First-principles data

HISS gives Ni2Si (dinickel silicide) [Pmmn, No. 59] (using the Ni2Ge cell parameters) a near-Fermi-level density of states (DOS, window half-width ≈ 0.2 eV) of 0.203 states/eV per atom.

HSE06 predicts that Ti6O [P-31m] (+2% biaxial strain in the (11-20) plane) has a near-Fermi-level density of states (DOS, window half-width ≈ 0.2 eV) of 0.494 states/eV per atom, a total energy per atom referenced to zero strain of 10.40 meV per atom and an average in-plane stress (tensile positive) of 5.382 GPa.

HSE06 gives Ge1 Pb5 Sn2 [Cmm2, No. 35] a near-Fermi-level density of states (DOS, window half-width ≈ 0.2 eV) of 0.146 states/eV per atom.

HSEsol predicts that Co4 Ir1 Nb1 [F-43m, No. 216] has a near-Fermi-level density of states (DOS, window half-width ≈ 0.2 eV) of 0.508 states/eV per atom, a spin polarization P close to the Fermi level of -85.75 % and a largest single-site spin moment (m_max) of 2.149 Bohr magnetons.

r²SCAN+SOC predicts that Ga1 La1 N1 Pd1 [P4/nmm, No. 129] has a near-Fermi-level density of states (DOS, window half-width ≈ 0.2 eV) of 0.310 states/eV per atom.

r²SCAN+D4 predicts that rhombohedral Bi [R-3m] (+1.6% biaxial strain in the (11-20) plane) has a near-Fermi-level density of states (DOS, window half-width ≈ 0.2 eV) of 0.088 states/eV per atom.

HISS gives YTe [P4/nmm] (on the lattice of ScTe) a near-Fermi-level density of states (DOS, window half-width ≈ 0.2 eV) of 0.472 states/eV per atom and an avg. Fermi velocity vF of 4.702 10⁵ m/s.

SCAN+rVV10 gives La1 Mg3 [P63/mmc, No. 194] a near-Fermi-level density of states (DOS, window half-width ≈ 0.2 eV) of 0.908 states/eV per atom.

HSE06 gives C1 Mg1 Sc1 Sn1 Ti1 [Pmmm, No. 47] (+1.5% [010] uniaxial strain) a near-Fermi-level density of states (DOS, window half-width ≈ 0.2 eV) of 0.392 states/eV per atom, a total energy per atom referenced to zero strain of 2.088 meV per atom and a uniaxial stress (tension positive) of 2.651 GPa.

LDA gives MgZrRuRh [F-43m] a near-Fermi-level density of states (DOS, window half-width ≈ 0.2 eV) of 0.577 states/eV per atom and an avg. Fermi velocity vF of 5.120 10⁵ m/s.

r2SCAN predicts that Cu2 Ge1 Hg1 S1 Se1 Te2 [Cm, No. 8] (-1.2% [001] uniaxial strain) has a near-Fermi-level density of states (DOS, window half-width ≈ 0.2 eV) of 0.060 states/eV per atom, a total energy per atom referenced to zero strain of 0.742 meV per atom and a uniaxial stress (tension positive) of -0.792 GPa.

LDA predicts that Ru3Al2Si [P4/mmm] has a near-Fermi-level density of states (DOS, window half-width ≈ 0.2 eV) of 0.599 states/eV per atom.

HSE06 predicts that In4 N1 Sb3 [P3m1, No. 156] has a near-Fermi-level density of states (DOS, window half-width ≈ 0.2 eV) of 0.122 states/eV per atom.

LDA predicts that Zr2NbMoC3 [R3m] (on the lattice of Ta2NbMoC3) has a near-Fermi-level density of states (DOS, window half-width ≈ 0.2 eV) of 0.437 states/eV per atom.

LAK predicts that Ir3 Ta1 [P63/mmc, No. 194] has a near-Fermi-level density of states (DOS, window half-width ≈ 0.2 eV) of 0.318 states/eV per atom.

LAK predicts that Ru1 V1 [P4/nmm, No. 129] has a near-Fermi-level density of states (DOS, window half-width ≈ 0.2 eV) of 0.772 states/eV per atom and an avg. Fermi velocity vF of 3.889 10⁵ m/s.

HSE06 gives Al1 Cu3 S4 [I-42m, No. 121] (+1.5% [001] uniaxial strain) a near-Fermi-level density of states (DOS, window half-width ≈ 0.2 eV) of 0.568 states/eV per atom, a total energy per atom referenced to zero strain of 0.316 meV per atom and a uniaxial stress (tension positive) of 0.586 GPa.

PBEsol gives Pt2Si [Immm] a near-Fermi-level density of states (DOS, window half-width ≈ 0.2 eV) of 0.361 states/eV per atom, an avg. Fermi velocity vF of 7.386 10⁵ m/s, a Drude ħω_p (rms average over x, y and z) of 6.799 eV and a ρ0λ averaged over transport directions of 9.624 10⁻¹⁶ Ω m².

SG4 gives Cu4 Mg1 Tl1 [F-43m, No. 216] a near-Fermi-level density of states (DOS, window half-width ≈ 0.2 eV) of 0.441 states/eV per atom, a Voigt–Reuss–Hill shear modulus of 31.48 GPa, a Young's modulus (Voigt–Reuss–Hill average) of 86.10 GPa, a second-order elastic constant C11 of 142.3 GPa, a second-order elastic constant C12 of 91.15 GPa and a second-order elastic constant C44 of 36.17 GPa.

PBEsol gives Cr7 Ge1 [Pm-3, No. 200] (under biaxial strain of +1% in the (001) plane, other dimensions fixed) a near-Fermi-level density of states (DOS, window half-width ≈ 0.2 eV) of 0.925 states/eV per atom, a total energy per atom referenced to zero strain of 4.490 meV per atom and an average in-plane stress (tensile positive) of 6.000 GPa.

MS-B86bl gives N3 Ta1 V2 [R32, No. 155] (using the TaW2N3 cell parameters) a near-Fermi-level density of states (DOS, window half-width ≈ 0.2 eV) of 0.079 states/eV per atom.

PBEsol predicts that Au1 C2 Y1 [Amm2, No. 38] (remark: doubtful: it relaxed to a cell whose proportions differ from the given one's by over 8%) has a near-Fermi-level density of states (DOS, window half-width ≈ 0.2 eV) of 0.257 states/eV per atom, an avg. Fermi velocity vF of 4.932 10⁵ m/s, a Drude ħω_p (rms average over x, y and z) of 3.731 eV and a ρ0λ averaged over transport directions of 19.93 10⁻¹⁶ Ω m².

HSE06 gives C1 N2 Nb1 V2 [Amm2, No. 38] (using the NbMo2CN2 cell parameters) a near-Fermi-level density of states (DOS, window half-width ≈ 0.2 eV) of 0.486 states/eV per atom.

WC gives Au1 Nb1 Ti2 [P4/mmm, No. 123] (using the Zr2NbAu cell parameters) a near-Fermi-level density of states (DOS, window half-width ≈ 0.2 eV) of 1.297 states/eV per atom and an avg. Fermi velocity vF of 2.790 10⁵ m/s.

HSE06 predicts that C1 N1 Ti1 W1 [I41md, No. 109] has a near-Fermi-level density of states (DOS, window half-width ≈ 0.2 eV) of 0.403 states/eV per atom.

HSE06 gives Al3 Cu1 Ni1 Pd1 Y3 [P-6, No. 174] a near-Fermi-level density of states (DOS, window half-width ≈ 0.2 eV) of 0.575 states/eV per atom.

WC gives As1 B3 In2 P4 [R3m, No. 160] a near-Fermi-level density of states (DOS, window half-width ≈ 0.2 eV) of 0.192 states/eV per atom.

r²SCAN+SOC predicts that Mn1 Ni1 Sr1 Zn1 [R3m, No. 160] has a near-Fermi-level density of states (DOS, window half-width ≈ 0.2 eV) of 0.633 states/eV per atom, a largest single-site spin moment (m_max) of 3.913 Bohr magnetons and a largest absolute orbital contribution to an atom's magnetic moment of 0.024 Bohr magnetons.

r2SCAN gives Al1 Ba1 Li2 S4 [I222, No. 23] (using the BaAg2AlS4 cell parameters) a near-Fermi-level density of states (DOS, window half-width ≈ 0.2 eV) of 0.987 states/eV per atom.

r2SCAN gives C1 Y3 [R-3c, No. 167] (using the Y3O cell parameters) a near-Fermi-level density of states (DOS, window half-width ≈ 0.2 eV) of 1.271 states/eV per atom.

rVV10 gives As1 Cu1 Ge1 Se1 [R3m, No. 160] a near-Fermi-level density of states (DOS, window half-width ≈ 0.2 eV) of 0.170 states/eV per atom and an avg. Fermi velocity vF of 4.216 10⁵ m/s.

AM05 predicts that Ga3BN2P2 [P3m1] has a near-Fermi-level density of states (DOS, window half-width ≈ 0.2 eV) of 0.057 states/eV per atom.